We ran r2SCAN+rVV10 on one CO2 molecule in a-SiO₂ (normal density, bond-switching model) (at one cell's bottleneck, in a ring of 8 Si and 8 O atoms, centred 2.42 Å from the nearest atom of the undisturbed glass, closest contact O to O 2.63 Å) (remark: not checked against measurements; the glass is a bond-switching model) and found that its activation energy of permeability (peak of the lowest-barrier path across the glass, gas-phase reference) is 0.06 eV, its diffusion barrier (highest point on the lowest-barrier path through the glass, relative to the lowest-energy site) is 0.61 eV and its ΔZPE (permeation barrier) is 0.04 eV.